Computed values

crystal  symmetry  system  method  remark  result
wurtzite AlN  -  point defect Niᵢ  DD-RSH-CAM  a lower state may be missing; this method missed its lab check on levels  full width at half maximum of the emission band at room temperature for hole capture at charge +1 0.71 eV
2H-WSe₂  -  point defect Hᵢ  DD-RSH-CAM  not checked against measurements  full width at half maximum of the emission band at room temperature for hole capture at charge 0 0.30 eV
orthorhombic Ta₃N₅  -  point defect Tiᵢ  DD-RSH-CAM  a lower state may be missing; this method missed its lab check on levels  full width at half maximum of the emission band at room temperature for hole capture at charge +3 0.54 eV
tetragonal rutile SnO₂  -  vanadium on the Sn site  DFT-HSE06  this method missed its lab check on levels  300 K emission peak width (FWHM) for capture of a CBM electron by the +1 charge state 0.63 eV
B1 MgO  -  point defect Ba_Mg  DFT-HSE06  -  300 K emission peak width (FWHM) for capture of a CBM electron by the +1 charge state 0.71 eV
β-Ga₂O₃  C2/m  point defect W_Ga, on the 4i site with 6 O neighbours at a mean 2.00 Å  DD-RSH-CAM  -  300 K emission peak width (FWHM) for capture of a CBM electron by the +3 charge state 0.77 eV
InAl7N8  Cm  Ta on In's site, an ordered alloy  DD-RSH-CAM  -  full width at half maximum of the emission band at room temperature for hole capture at charge +1 0.64 eV
ZrO₂  Pca2₁  point defect Mnᵢ  DFT-HSE06  a lower state may be missing; this method missed its lab check on levels  300 K emission peak width (FWHM) for capture of a CBM electron by the +3 charge state 0.85 eV
beta-Si₃N₄  -  vanadium on the Si site  DD-RSH-CAM  this method missed its lab check on levels  300 K emission peak width (FWHM) for capture of a CBM electron by the 0 charge state 0.76 eV
rhombohedral BaTiO3  R3m  B on O's site  DFT-HSE06  an unsure finite-size correction  full width at half maximum of the emission band at room temperature for hole capture at charge +4 0.67 eV
HfZrO₄  Cmmm  point defect Wᵢ  DD-RSH-CAM  a lower state may be missing; this method missed its lab check on levels  300 K emission peak width (FWHM) for capture of a CBM electron by the +5 charge state 0.74 eV
cubic Y₂O₃  Ia3̄  point defect Ru_Y, on the 8a site with 6 O neighbours at a mean 2.28 Å  DFT-HSE06  -  full width at half maximum of the emission band at room temperature for hole capture at charge 0 0.65 eV
Si₂ON₂  Cmc2₁  point defect Feᵢ  DD-RSH-CAM  a lower state may be missing; this method missed its lab check on levels  full width at half maximum of the emission band at room temperature for hole capture at charge +1 0.64 eV
wurtzite BeO  -  point defect Co_Be  DFT-HSE06  this method missed its lab check on levels  full width at half maximum of the emission band at room temperature for hole capture at charge -1 0.81 eV
ScAl₇N₈  Cm  point defect La_Al, an ordered alloy, on the 2a site with 4 N neighbours at a mean 1.91 Å  DD-RSH-CAM  -  300 K emission peak width (FWHM) for capture of a CBM electron by the +1 charge state 0.59 eV
anatase TiO₂  I4₁/amd  point defect Gd_Ti  DD-RSH-CAM  this method missed its lab check on levels  300 K emission peak width (FWHM) for capture of a CBM electron by the 0 charge state 0.80 eV